DFT results

When beta-HgS (F-43m) is calculated with DFT-r2SCAN (remark: doubtful: it includes the strain energy of another functional's geometry), the E_form is -0.25 eV per atom. In experiments on it, the formation enthalpy is -53.6 kJ/mol, or -0.278 eV/atom (black, cubic).

We ran r²SCAN+D3(BJ) on trigonal GaCuAs₂Se₆ (P3̄1c) and found that its E_form is -0.14 eV per atom.

When trigonal Au₂Pd₂AgNi (P3m1) is calculated with DFT-PBEsol, the E_form is 0.05 eV per atom.

When hexagonal Bi₂SnHf₆ (P6̄2c) is calculated with DFT-HSE06 (remark: doubtful: it includes the strain energy of another functional's geometry), the E_form is -0.21 eV per atom.

We ran vdW-DF3-opt2 on RbLiHgSe2 (I-4m2) and found that its E_form is -0.90 eV per atom.

We ran DFT-r2SCAN on trigonal Sn₂SrBa₃O₆ (P3̄m1) and found that its E_form is -2.47 eV per atom.

We ran DFT-HSE06 on rhombohedral Al₂Ga₂BAs₅ (R3m) and found that its E_form is -0.33 eV per atom.

When LiS (P63/mmc) is calculated with PET-OMat-S (machine-learned potential), the E_form is -0.95 eV per atom.

We ran PET-MAD-S 1.6 (machine-learned potential) on trigonal Ga₃PAsSb (P3m1) (P3m1 ordering, 25% unlike pairs) and found that its E_form is -0.34 eV per atom.

When cubic BiInZr₆ (Pm3̄) is calculated with AM05 (remark: doubtful: it includes the strain energy of another functional's geometry), the E_form is -0.26 eV per atom.

We ran DFT-HSE06 on cubic Cs₃SO₄Br (P4̄3m) and found that its E_form is -1.83 eV per atom.

We ran DFT-HSE06 on Li3Sn (Fm-3m) and found that its E_form is -0.40 eV per atom.

We ran DFT-PBEsol on rhombohedral Zn₂Ni₃Y₃N₂ (R3̄m) and found that its E_form is -0.44 eV per atom.

When PtCuAl6 (P4/mmm) is calculated with PET-OMat-S (machine-learned potential), the E_form is -0.29 eV per atom.

When tetragonal Al₂CuAsSe₂ (I4̄m2) is calculated with RPA@r²SCAN, the E_form is -0.77 eV per atom.

When Ta2Ni12AlGa (I4/mmm) is calculated with DFT-PBEsol, the E_form is -0.42 eV per atom.

We ran DFT-HSE06 on cubic Cu₇Ge (Fm3̄m) (remark: doubtful: it includes the strain energy of another functional's geometry) and found that its E_form is 0.00 eV per atom.

We ran DFT-PBEsol on monoclinic Pb₃Cd₃Se₂Te₄ (Cm) and found that its E_form is -0.34 eV per atom.

We ran DFT-r2SCAN on monoclinic CdSnMg₂Te₄ (C2/m) and found that its E_form is -0.64 eV per atom.

We ran MACE-MPA-0 (machine-learned potential) on tetragonal Al₂Cu₃Mn (P4/mmm) (remark: not the ground state) and found that its E_form is -0.10 eV per atom.

We ran DFT-PBEsol on hexagonal MnSr₃N₃ (P6₃/m) (ferromagnetic) and found that its E_form is -0.86 eV per atom.

We ran MACE-MPA-0 (machine-learned potential) on rhombohedral CoAg₆ (R3̄) and found that its E_form is 0.21 eV per atom.

We ran DFT-HSE06 on hexagonal FeTiAs (P6̄2m) (remark: doubtful: it includes the strain energy of another functional's geometry) and found that its E_form is -0.33 eV per atom.

When orthorhombic Cs₄Cu₂PBi (Amm2) is calculated with DFT (LDA), the E_form is -0.34 eV per atom.